Relaxed structures from a DFT study of these cases:
- an O vacancy with added H and F near the interface of amorphous HfO2 on amorphous InGaZnO4
- an O vacancy near the interface of amorphous HfO2 on amorphous InGaZnO4

They can include metastable forms and reference structures, such as a clean host or a free molecule. Learned potentials proposed many of the starting structures, and made any amorphous part.

A periodic cell (FGa20HHf40In20O159Zn20), relaxed in r2SCAN:
261
Lattice="11 0 0 0 11 0 0 0 26.3517" pbc="T T T"
O 7.916 1.05 0.042
O 6.086 8.428 0.074
In 1.735 9.365 0.23
O 5.188 0.133 0.495
O 4.382 5.766 0.459
Ga 0.881 4.387 0.72
O 3.444 8.317 0.71
In 9.54 2.223 0.877
O 10.404 5.662 0.936
Zn 5.249 2.074 1.007
O 0.205 8.029 1.113
O 7.635 9.801 1.539
Zn 6.993 7.534 1.583
O 7.197 5.459 1.669
In 4.848 9.611 1.843
O 0.753 10.347 1.847
In 1.895 1.086 1.931
In 9.708 9.621 1.86
Zn 7.284 0.633 2.047
O 0.758 2.884 1.986
O 1.855 5.405 1.994
O 3.677 2.189 2.217
In 3.634 6.649 2.249
O 6.657 2.463 2.341
Ga 8.995 5.552 2.263
O 8.796 7.496 2.315
Ga 0.632 6.801 2.45
O 9.271 0.896 2.637
O 9.234 3.702 2.653
O 5.381 7.786 2.784
Zn 2.953 3.817 2.888
Zn 6.192 4.249 2.858
O 3.205 10.476 2.859
O 1.96 7.857 3.136
O 5.859 10.907 3.392
O 4.522 4.907 3.458
Ga 1.602 9.647 3.582
Zn 4.234 0.968 3.732
O 10.467 5.971 3.663
Zn 8.146 2.483 3.842
In 0.109 3.884 3.8
O 10.347 9.337 3.926
O 1.23 0.655 4.108
O 7.68 6.014 4.525
In 9.141 7.642 4.523
In 10.197 0.421 4.599
O 2.005 4.028 4.584
In 5.807 7.216 4.756
Ga 6.849 10.411 4.831
O 3.682 6.84 4.92
O 6.774 3.285 5.035
O 7.307 8.685 4.986
O 8.175 0.708 5.227
O 10.199 2.666 5.199
O 3.736 1.755 5.411
O 2.062 9.453 5.443
In 3.666 4.822 5.547
Ga 7.272 4.829 5.878
In 2.023 0.641 6.106
Zn 5.43 2.185 6.07
Ga 3 8.021 6.107
O 5.971 0.108 6.313
O 5.645 5.625 6.305
O 9.92 7.544 6.484
O 10.963 10.765 6.5
O 4.762 8.477 6.694
Zn 0.401 8.819 6.772
Ga 10.625 3.07 6.949
Ga 7.732 0.99 7.085
O 0.076 4.785 7.416
O 8.338 4.9 7.386
O 1.834 7.434 7.388
Ga 4.882 10.15 7.455
O 0.993 1.942 7.616
O 3.291 4.487 7.568
Ga 9.759 6.11 7.58
O 6.457 2.255 7.707
Zn 5.549 6.97 7.724
O 3.145 10.723 7.717
O 9.187 2.178 7.771
Zn 1.752 5.609 8.073
O 8.457 10.6 8.058
In 10.396 0.399 8.445
O 7.191 7.261 8.682
O 0.604 9.538 8.831
In 7.778 3.472 8.921
O 5.754 10.408 9.024
Zn 2.006 2.28 9.181
O 4.49 6.442 9.235
In 7.551 9.188 9.239
Ga 4.19 4.526 9.261
O 10.248 6.667 9.325
Ga 2.389 9.993 9.268
Zn 5.478 1.365 9.448
O 3.922 2.665 9.565
O 6.08 4.477 10.018
O 2.4 5.361 10.1
Ga 10.892 8.327 10.051
O 3.635 8.905 10.058
O 2.128 0.463 10.289
O 7.143 1.964 10.277
O 10.074 0.92 10.415
Ga 3.143 7.115 10.534
O 9.014 3.952 10.578
In 6.308 6.596 10.556
O 9.269 9.028 10.579
Ga 9.622 5.678 10.772
O 1.32 2.747 10.961
O 1.379 7.869 11.048
O 6.499 8.755 11.079
Ga 4.926 9.793 11.175
O 5.032 0.628 11.318
In 8.279 0.643 11.345
Zn 0.625 0.558 11.563
In 3.373 1.822 11.579
Ga 1.7 4.402 11.642
O 8.169 6.41 11.611
Zn 6.746 3.343 11.708
O 4.522 6.711 11.846
O 10.992 5.197 11.899
O 3.471 3.893 12.187
In 9.868 3.193 12.423
In 8.561 8.42 12.51
O 0.264 9.891 12.556
O 7.89 2.143 12.881
Ga 4.441 5.232 12.893
Ga 1.046 8.261 12.942
O 4.305 9.381 12.88
O 7.991 10.468 12.984
O 10.723 1.489 13.184
O 6.174 4.521 13.173
O 2.593 0.96 13.302
O 2.017 6.646 13.407
O 10.371 7.446 13.358
O 1.108 3.848 13.591
Zn 7.775 5.761 13.721
Zn 5.591 8.331 13.73
O 7.263 7.592 13.861
Zn 10.242 10.642 13.947
O 9.352 4.541 13.976
Hf 0.209 5.689 14.111
Zn 3.232 10.288 14.149
Hf 1.374 2.048 14.45
Hf 7.349 0.91 14.577
O 4.251 5.493 14.73
O 1.857 8.809 14.719
O 5.575 2.215 15.041
Hf 3.006 7.136 15.284
O 8.883 10.809 15.339
Hf 5.643 4.19 15.381
O 0.595 0.243 15.501
O 4.758 8.175 15.502
O 8.345 2.287 15.709
O 7.318 5.175 15.741
O 1.603 5.672 15.749
O 6.01 10.771 15.683
O 2.812 2.547 15.836
O 0.013 2.719 15.912
O 10.144 5.92 15.898
O 3.222 10.718 16.049
Hf 9.197 4.151 16.188
Hf 9.913 1.073 16.535
Hf 4.47 1.18 16.486
Hf 1.313 9.669 16.713
O 7.603 7.792 16.838
Hf 6.019 9.054 16.951
O 10.809 8.184 17.091
O 2.432 7.804 17.152
O 5.369 4.321 17.331
Hf 0.538 6.295 17.401
Hf 1.686 3.233 17.475
O 10.785 4.223 17.663
O 10.376 10.517 17.756
O 5.884 1.462 17.941
Hf 6.914 6.055 17.876
O 8.312 4.501 17.977
O 5.269 7.41 18.077
Hf 9.054 8.643 18.119
O 7.552 10.024 18.235
O 9.324 1.859 18.307
O 3.475 2.259 18.253
O 1.964 5.038 18.374
O 2.17 10.2 18.391
O 4.939 9.999 18.476
O 0.999 1.825 18.663
Hf 5.304 3.114 19.058
Hf 3.622 8.454 19.059
O 8.193 7.068 19.17
O 10.645 6.143 19.333
Hf 9.777 3.659 19.358
H 6.267 5.006 19.443
Hf 9.976 0.356 19.639
Hf 6.38 0.222 19.658
Hf 2.643 0.776 19.679
O 1.779 7.738 19.75
O 10.085 9.076 19.88
O 6.989 2.384 20.029
F 3.62 5.495 19.964
O 4.631 1.259 20.321
Hf 1.492 5.742 20.324
O 8.242 0.002 20.61
O 3.065 9.926 20.628
O 0.727 0.177 20.704
O 0.455 4.029 20.677
O 8.666 4.677 20.658
O 9.865 2.077 20.77
O 4.381 7.737 20.8
Hf 9.286 6.612 20.945
O 5.004 3.763 21.013
Hf 0.884 9.084 21.049
O 2.417 2.175 21.264
O 6.056 10.036 21.442
Hf 7.166 3.627 21.633
O 0.179 7.082 21.734
Hf 0.517 2.259 21.845
Hf 4.532 5.816 21.803
O 7.977 7.897 21.796
O 2.443 5.902 22.12
O 6.514 5.483 22.17
Hf 4.232 9.277 22.287
Hf 7.979 9.83 22.295
Hf 4.18 2.3 22.353
O 10.142 9.627 22.523
O 2.138 8.704 22.629
O 4.057 0.271 22.859
O 6.152 2.349 22.927
O 9.001 5.83 22.927
O 8.535 3.12 23.143
O 4.112 4.31 23.246
O 5.059 7.471 23.195
O 0.717 0.843 23.455
O 0.362 3.4 23.502
Hf 1.483 7.012 23.507
Hf 7.273 6.835 23.571
O 8.579 0.256 23.893
O 7.338 8.858 24.053
O 3.283 2.148 24.316
Hf 9.68 4.423 24.278
Hf 10.429 10.48 24.335
Hf 7.38 1.994 24.538
O 6.149 0.318 24.594
O 0.065 6.048 24.639
O 3.944 9.33 24.58
O 2.929 6.389 24.738
Hf 4.149 0.286 24.918
O 5.891 5.857 24.865
O 0.605 8.674 24.884
Hf 1.221 2.104 25.021
Hf 4.028 4.378 25.23
O 8.433 6.405 25.335
Hf 4.561 7.448 25.36
O 8.296 3.583 25.619
O 5.585 3.108 25.748
Hf 7.286 10.044 25.788
O 10.795 0.865 25.891
O 10.767 3.412 25.913
Hf 10.128 7.311 25.883
O 9.31 9.321 25.876
O 2.288 3.717 26.041
O 2.387 0.443 26.143
Zn 6.933 4.881 26.195

A periodic cell (FGa20HHf40In20O159Zn20, charge +2), relaxed in r2SCAN:
261
Lattice="11 0 0 0 11 0 0 0 26.3517" pbc="T T T"
O 7.893 1.049 0.049
O 6.069 8.404 0.09
In 1.72 9.316 0.263
O 5.169 0.101 0.476
O 4.379 5.737 0.45
Ga 0.854 4.338 0.734
O 3.447 8.28 0.683
In 9.544 2.161 0.922
O 10.357 5.594 0.885
Zn 5.237 2.038 1.026
O 0.21 7.963 1.121
O 7.625 9.791 1.522
Zn 6.98 7.522 1.609
O 7.179 5.443 1.686
In 4.84 9.587 1.843
In 1.878 1.051 1.938
In 9.692 9.575 1.878
O 0.735 10.305 1.857
O 0.725 2.84 1.988
O 1.837 5.374 1.987
Zn 7.272 0.607 2.075
O 3.653 2.165 2.209
In 3.635 6.615 2.25
Ga 8.986 5.522 2.253
O 8.793 7.475 2.3
O 6.637 2.434 2.355
Ga 0.651 6.779 2.482
O 9.26 0.846 2.647
O 9.216 3.67 2.657
O 5.365 7.767 2.789
O 3.194 10.453 2.848
Zn 2.95 3.784 2.913
Zn 6.194 4.223 2.905
O 1.981 7.841 3.133
O 5.845 10.877 3.401
O 4.506 4.896 3.462
O 10.453 5.943 3.645
Ga 1.6 9.625 3.595
Zn 4.224 0.946 3.73
In 0.098 3.858 3.803
Zn 8.137 2.466 3.869
O 10.342 9.304 3.938
O 1.219 0.634 4.103
O 7.666 6.007 4.526
In 9.126 7.621 4.527
In 10.186 0.395 4.606
O 1.99 4.02 4.593
In 5.792 7.213 4.767
O 3.672 6.836 4.943
Ga 6.832 10.401 4.851
O 6.754 3.295 5.027
O 7.298 8.676 4.989
O 8.159 0.708 5.227
O 10.189 2.65 5.203
O 3.728 1.752 5.398
O 2.051 9.444 5.451
In 3.65 4.822 5.558
Ga 7.26 4.831 5.886
In 2.014 0.644 6.099
Zn 5.415 2.186 6.069
Ga 2.993 8.02 6.129
O 5.968 0.105 6.339
O 5.635 5.622 6.32
O 9.918 7.539 6.483
O 10.954 10.766 6.502
O 4.754 8.483 6.713
Zn 0.389 8.821 6.768
Ga 10.628 3.073 6.946
Ga 7.723 1 7.085
O 0.066 4.785 7.437
O 8.328 4.914 7.393
O 1.826 7.449 7.417
Ga 4.867 10.154 7.475
O 0.99 1.944 7.618
O 3.277 4.502 7.582
Ga 9.755 6.116 7.585
O 6.448 2.273 7.702
Zn 5.545 6.977 7.727
O 3.136 10.747 7.711
O 9.181 2.188 7.765
Zn 1.738 5.621 8.077
O 8.444 10.619 8.072
In 10.388 0.413 8.441
O 7.192 7.279 8.684
O 0.583 9.556 8.834
In 7.795 3.48 8.909
O 5.73 10.412 9.061
Zn 2.011 2.284 9.174
In 7.556 9.201 9.248
Ga 2.365 10.008 9.248
Ga 4.185 4.537 9.264
O 4.508 6.441 9.262
O 10.239 6.685 9.335
Zn 5.49 1.406 9.435
O 3.922 2.685 9.566
O 6.088 4.479 10.047
O 3.631 8.906 9.984
O 2.4 5.394 10.123
Ga 10.887 8.345 10.055
O 2.151 0.471 10.294
O 7.175 1.961 10.251
O 10.088 0.952 10.412
In 6.328 6.603 10.539
Ga 3.142 7.149 10.521
O 8.978 3.982 10.611
O 9.267 9.052 10.597
Ga 9.618 5.7 10.779
O 1.326 2.756 10.967
O 1.379 7.899 11.059
O 6.489 8.775 11.1
Ga 4.918 9.857 11.065
O 5.068 0.681 11.317
In 8.297 0.658 11.339
Zn 0.636 0.605 11.552
In 3.386 1.833 11.571
Ga 1.691 4.415 11.635
O 8.171 6.439 11.634
Zn 6.783 3.36 11.668
O 10.979 5.209 11.917
O 4.549 6.761 11.879
O 3.469 3.906 12.184
In 9.86 3.228 12.44
In 8.565 8.458 12.529
O 0.285 9.947 12.563
O 4.221 9.411 12.747
O 7.896 2.18 12.88
Ga 4.424 5.248 12.863
Ga 1.049 8.316 12.934
O 8.075 10.513 13.013
O 10.738 1.538 13.203
O 6.184 4.544 13.177
O 2.631 1.014 13.327
O 2.014 6.677 13.416
O 10.379 7.483 13.361
Zn 5.52 8.245 13.419
O 1.127 3.906 13.611
Zn 7.823 5.835 13.694
O 7.218 7.632 13.862
Zn 10.249 10.689 13.939
O 9.35 4.601 14.006
Hf 0.226 5.734 14.12
Zn 3.271 10.313 14.104
Hf 1.391 2.095 14.447
Hf 7.416 0.944 14.59
O 4.258 5.494 14.712
O 1.858 8.841 14.722
O 5.637 2.247 15.055
Hf 5.721 4.221 15.227
Hf 3.003 7.146 15.23
O 4.734 8.207 15.286
O 8.941 10.837 15.384
O 0.656 0.302 15.513
O 8.398 2.335 15.705
O 6.074 10.812 15.685
O 7.299 5.235 15.813
O 1.665 5.679 15.804
O 2.827 2.542 15.859
O 0.034 2.766 15.927
O 10.211 5.99 15.926
O 3.343 10.694 16.027
Hf 9.29 4.191 16.184
Hf 4.493 1.23 16.487
Hf 9.972 1.108 16.562
Hf 5.886 9.012 16.71
Hf 1.368 9.739 16.688
O 7.623 8.039 16.846
O 2.491 7.833 17.136
O 10.882 8.247 17.099
O 5.009 4.218 17.221
Hf 0.647 6.393 17.439
Hf 1.777 3.295 17.499
H 4.431 4.965 17.464
O 10.95 4.318 17.65
Hf 7.062 6.221 17.842
O 5.258 7.265 17.808
O 10.518 10.585 17.81
O 8.418 4.585 17.935
O 5.858 1.424 17.994
Hf 9.145 8.805 18.096
O 9.356 1.955 18.299
O 3.467 2.187 18.273
O 2.294 10.246 18.344
O 2.189 5.11 18.539
O 5.155 9.811 18.478
O 7.982 10.402 18.504
O 1.023 1.954 18.694
Hf 3.589 8.419 18.998
O 8.245 7.184 19.117
Hf 5.231 3.038 19.176
Hf 9.89 3.734 19.311
F 6.122 5.063 19.311
O 10.64 6.102 19.32
Hf 6.366 0.158 19.73
Hf 9.737 0.4 19.656
Hf 2.573 0.79 19.689
O 1.67 7.766 19.661
O 10.014 9.022 19.935
O 6.889 2.442 20.163
O 4.605 1.264 20.356
Hf 1.429 5.769 20.365
O 8.658 4.729 20.514
O 4.228 7.324 20.539
O 0.603 0.146 20.621
O 3.102 9.857 20.585
O 0.468 4.035 20.718
O 9.765 2.16 20.77
O 4.356 3.9 20.794
O 8.139 0.125 20.889
Hf 9.284 6.627 20.909
Hf 0.806 9.094 21.036
O 2.332 2.035 21.358
O 5.997 9.875 21.397
Hf 7.516 3.547 21.74
O 0.155 7.043 21.736
Hf 4.538 5.741 21.848
O 7.945 7.804 21.821
Hf 0.44 2.238 21.886
O 2.451 5.87 22.077
O 6.489 5.253 22.168
Hf 4.186 9.283 22.295
Hf 4.14 2.329 22.353
Hf 7.952 9.751 22.38
O 2.107 8.679 22.587
O 10.094 9.547 22.551
O 4.066 0.233 22.842
O 8.937 5.607 22.843
O 6.152 2.446 22.885
O 5.049 7.418 23.09
O 8.695 2.892 23.246
O 4.099 4.259 23.281
O 0.636 0.804 23.449
O 0.404 3.387 23.528
Hf 7.258 6.722 23.54
Hf 1.488 6.991 23.51
O 8.522 0.098 23.994
O 7.259 8.747 24.079
O 3.248 2.081 24.295
Hf 9.687 4.397 24.351
Hf 10.406 10.416 24.377
O 3.949 9.285 24.523
O 6.121 0.305 24.573
Hf 7.311 1.989 24.592
O 0.058 6.019 24.606
O 2.938 6.363 24.715
O 5.872 5.841 24.849
Hf 4.123 0.25 24.919
O 0.611 8.618 24.889
Hf 1.199 2.046 25.021
O 8.461 6.342 25.246
Hf 3.995 4.354 25.266
Hf 4.572 7.437 25.351
O 8.224 3.607 25.604
O 5.55 3.061 25.742
Hf 7.282 10.019 25.781
O 10.785 0.792 25.909
O 10.734 3.334 25.927
Hf 10.126 7.267 25.89
O 9.295 9.243 25.891
O 2.255 3.674 26.039
O 2.371 0.387 26.135
Zn 6.882 4.879 26.225

A periodic cell (FGa20HHf40In20O159Zn20), relaxed in r2SCAN:
261
Lattice="11 0 0 0 11 0 0 0 26.3517" pbc="T T T"
O 7.897 1.049 0.03
O 6.064 8.37 0.043
In 1.711 9.294 0.262
O 4.321 5.715 0.399
O 5.156 0.075 0.462
Ga 0.817 4.323 0.721
O 3.443 8.265 0.68
O 10.288 5.53 0.801
Zn 5.223 2.035 1.035
In 9.544 2.137 0.958
O 0.257 7.894 1.089
O 7.572 9.793 1.506
Zn 6.965 7.5 1.588
O 7.15 5.426 1.68
O 0.714 10.274 1.828
In 4.84 9.579 1.866
In 9.661 9.577 1.878
In 1.847 1.031 1.952
O 0.678 2.813 1.956
O 1.807 5.356 1.964
Zn 7.269 0.606 2.107
O 3.627 2.146 2.189
Ga 8.968 5.505 2.217
O 8.809 7.473 2.175
O 6.646 2.427 2.324
In 3.637 6.577 2.257
Ga 0.672 6.777 2.503
O 9.271 0.776 2.623
O 9.2 3.649 2.65
O 5.363 7.751 2.769
O 3.175 10.439 2.831
Zn 2.951 3.759 2.931
Zn 6.216 4.201 2.973
O 2.001 7.833 3.134
O 4.494 4.889 3.421
O 5.821 10.876 3.401
O 10.427 5.942 3.597
Ga 1.586 9.611 3.606
Zn 4.196 0.934 3.739
In 0.086 3.85 3.804
Zn 8.155 2.474 3.923
O 10.354 9.273 3.916
O 1.202 0.61 4.086
O 7.668 6.017 4.478
In 9.132 7.609 4.523
In 10.177 0.366 4.625
O 1.976 4.032 4.58
In 5.785 7.237 4.775
O 3.665 6.815 4.945
O 7.313 8.693 4.936
Ga 6.819 10.415 4.858
O 6.725 3.338 4.983
O 8.145 0.734 5.205
O 10.17 2.637 5.197
O 3.701 1.754 5.389
O 2.054 9.434 5.451
In 3.67 4.793 5.571
Ga 7.274 4.856 5.869
In 2.003 0.64 6.113
Zn 5.38 2.22 6.083
Ga 2.997 8.008 6.136
O 5.96 0.121 6.337
O 5.657 5.651 6.316
O 9.933 7.546 6.471
O 10.956 10.765 6.515
O 4.768 8.487 6.693
Zn 0.396 8.826 6.801
Ga 10.626 3.079 6.948
Ga 7.725 1.02 7.087
O 0.086 4.794 7.41
O 8.347 4.927 7.368
O 1.838 7.461 7.442
Ga 4.873 10.155 7.478
O 0.983 1.947 7.638
O 3.286 4.501 7.604
Ga 9.775 6.123 7.581
O 6.448 2.295 7.687
Zn 5.568 6.992 7.738
O 3.14 10.742 7.718
O 9.18 2.202 7.772
O 8.457 10.625 8.049
Zn 1.75 5.623 8.087
In 10.384 0.437 8.476
O 7.219 7.293 8.694
In 7.787 3.518 8.904
O 0.594 9.575 8.859
O 5.737 10.418 9.066
Zn 2.027 2.288 9.185
Ga 4.202 4.543 9.278
O 4.521 6.462 9.269
O 10.286 6.684 9.33
In 7.585 9.217 9.266
Ga 2.382 10.012 9.261
Zn 5.499 1.406 9.421
O 3.935 2.675 9.575
O 3.649 8.913 10.006
O 6.085 4.497 10.052
O 2.427 5.39 10.143
Ga 10.919 8.338 10.069
O 2.182 0.471 10.322
O 7.162 2.006 10.254
O 10.055 0.981 10.467
In 6.351 6.606 10.543
Ga 3.168 7.15 10.538
O 9.034 3.987 10.568
O 9.302 9.042 10.627
Ga 9.66 5.7 10.773
O 1.335 2.743 10.992
O 1.409 7.899 11.088
O 6.51 8.775 11.126
Ga 4.937 9.855 11.079
In 8.207 0.595 11.307
O 5.129 0.674 11.347
Zn 0.639 0.62 11.546
In 3.43 1.817 11.581
Ga 1.732 4.401 11.647
O 8.206 6.425 11.635
Zn 6.745 3.333 11.687
O 0.016 5.207 11.923
O 4.57 6.753 11.907
O 3.524 3.894 12.171
In 9.851 3.177 12.369
In 8.577 8.434 12.541
O 0.37 9.989 12.612
O 4.229 9.406 12.763
O 7.908 2.142 12.878
Ga 4.492 5.218 12.873
Ga 1.08 8.335 12.955
O 8.158 10.505 13.068
O 6.229 4.524 13.179
O 10.78 1.569 13.253
O 2.703 1.035 13.369
O 10.415 7.494 13.367
Zn 5.519 8.208 13.406
O 2.034 6.703 13.467
O 1.228 3.937 13.612
Zn 7.814 5.797 13.66
O 7.221 7.612 13.855
Zn 10.201 10.717 13.886
O 9.394 4.573 13.981
Hf 0.242 5.722 14.089
Zn 3.292 10.313 14.12
Hf 1.436 2.128 14.436
Hf 7.454 0.97 14.603
O 4.283 5.49 14.721
O 1.887 8.85 14.771
O 5.674 2.243 15.035
Hf 5.724 4.226 15.33
Hf 3.02 7.112 15.263
O 4.739 8.201 15.301
O 8.99 10.874 15.425
O 0.719 0.34 15.559
O 8.449 2.363 15.711
O 6.115 10.835 15.715
O 7.351 5.295 15.751
O 1.687 5.632 15.843
O 2.894 2.596 15.859
O 0.103 2.818 15.934
O 10.229 6.019 15.893
O 3.41 10.71 16.047
Hf 9.272 4.239 16.154
Hf 4.529 1.269 16.475
Hf 10.038 1.146 16.564
Hf 5.853 9.049 16.716
Hf 1.364 9.747 16.677
O 7.558 8.041 16.836
O 10.851 8.284 17.083
O 2.459 7.839 17.16
O 5.403 4.212 17.271
Hf 0.621 6.423 17.406
Hf 1.795 3.378 17.456
O 10.914 4.347 17.659
Hf 6.928 6.174 17.811
O 10.499 10.607 17.835
O 8.372 4.591 17.92
O 5.191 7.36 17.874
O 5.891 1.435 18.025
Hf 9.091 8.802 18.069
O 9.341 1.953 18.307
O 3.514 2.275 18.27
O 2.309 10.276 18.334
O 5.127 9.875 18.517
O 7.948 10.394 18.525
O 1.066 1.996 18.639
O 2.116 5.17 18.568
Hf 5.343 3.141 19.034
Hf 3.567 8.476 18.992
O 8.165 7.189 19.08
Hf 9.838 3.738 19.279
O 10.596 6.204 19.273
F 6.087 5.213 19.459
Hf 2.579 0.843 19.646
Hf 6.316 0.168 19.736
Hf 9.688 0.409 19.653
O 1.664 7.835 19.701
O 9.963 9.013 19.934
O 6.89 2.629 20.194
Hf 1.334 5.841 20.345
O 4.62 1.319 20.39
O 8.655 4.784 20.478
O 0.587 0.2 20.594
H 3.218 3.691 20.577
O 4.125 4.045 20.574
O 4.219 7.513 20.648
O 3.063 9.944 20.6
O 0.435 4.064 20.685
O 9.751 2.183 20.77
Hf 9.222 6.689 20.826
O 8.086 0.166 20.895
Hf 0.767 9.154 21.039
O 2.358 2.148 21.317
O 5.97 9.889 21.425
O 0.081 7.059 21.734
Hf 7.573 3.653 21.799
O 7.918 7.806 21.84
Hf 0.431 2.275 21.867
Hf 4.488 5.872 21.893
O 2.41 5.91 22.031
O 6.392 5.271 22.133
Hf 4.146 9.27 22.267
Hf 4.184 2.224 22.391
Hf 7.922 9.765 22.379
O 10.08 9.581 22.519
O 2.061 8.698 22.577
O 8.804 5.484 22.829
O 4.035 0.229 22.858
O 6.166 2.484 22.878
O 5.028 7.438 23.119
O 4.057 4.228 23.179
O 8.726 2.846 23.277
O 0.633 0.811 23.416
O 0.403 3.4 23.514
Hf 1.424 7.008 23.494
Hf 7.226 6.719 23.557
O 8.505 0.088 23.988
O 7.251 8.754 24.07
O 3.273 2.082 24.31
Hf 9.649 4.396 24.388
Hf 10.393 10.413 24.371
O 3.909 9.271 24.518
O 6.1 0.313 24.559
Hf 7.322 1.98 24.591
O -0.001 6.034 24.574
O 2.91 6.35 24.638
O 5.826 5.807 24.82
O 0.581 8.615 24.872
Hf 4.104 0.217 24.956
Hf 1.176 2.032 25.005
Hf 3.948 4.326 25.188
O 8.43 6.369 25.21
Hf 4.532 7.414 25.377
O 8.154 3.637 25.583
O 5.505 3.069 25.742
Hf 7.258 10.018 25.78
O 10.781 0.765 25.877
O 10.694 3.282 25.904
Hf 10.089 7.267 25.908
O 9.281 9.251 25.894
O 2.204 3.688 25.984
O 2.352 0.382 26.122
Zn 6.756 4.818 26.259
